Calculated properties

HfS2 [P-3m1] | PBE | formation energy: -1.58 eV/atom
Ag2CsP [I4_1/amd, no. 141] | HSE06 | formation energy: -0.23 eV/atom
K3Mn2CoP3 [Pmmn] | r2SCAN | largest atomic moment: 3.77 μB | magnetisation: 0.14 T | size of the spin polarisation at Fermi level: 9 % | lead of parallel spins over the best other order: -234 meV per magnetic atom
Zr5Ge3 [P6_3/mcm, no. 193], nonmagnetic calculation | r2SCAN | density: 7.04 g/cm³ | cohesive energy: 5.89 eV/atom | states at Fermi level: 0.42 per eV per atom [experimental value: Zr5Ge3 (Mn5Si3 type, P63/mcm): density 7.29 g/cm³ (x-ray density)]